First-principles data

## Si(001) with an overlayer of HfO2, Si atom (bonded to 2 O at 1.65 to 1.66 Å and 2 Si at 2.34 to 2.38 Å; 0.5 Å into the Si from the interface) in a stack
r2SCAN ΔSCF on HSE06 geometries results
remark: atoms' shifts narrowly missed their lab check; one small model of the interface; the frozen core made Si's shifts 12% too large in test molecules
ΔEB(Si 2p) referenced to the average line position inside the silicon: 1.70 eV

## amorphous InGaZnO4 with a low mass density of 4.75 g cm⁻³, O atom (bonded to 2 In, 1 Ga and 1 Zn; 3.39 Å from the defect) at an O vacancy (charge 0; the missing O was bonded to 3 In and 1 Ga; nearest metals In at 1.6 Å, In at 2.2 Å, In at 2.5 Å, Ga at 2.6 Å and Zn at 3.4 Å)
r²SCAN results
remark: such values missed their lab check; a learned potential made the glass
¹⁷O C_Q: -3.30 MHz
EFG tensor asymmetry: 0.20

## gaseous MeCp⁻, singlet, anion of: methylcyclopentadienyl radical
ωB97X-D3(BJ) results
ZPVE: 2.915 eV

## gas-phase dissociative electron attachment e⁻ + InMe2(hfac) → InMe(hfac) + CH3⁻, hfac: hexafluoroacetylacetonato
ωB97M-V//ωB97X-D3(BJ) results
remark: not checked against measurements
thermochemical threshold Eth(0 K): 2.80 eV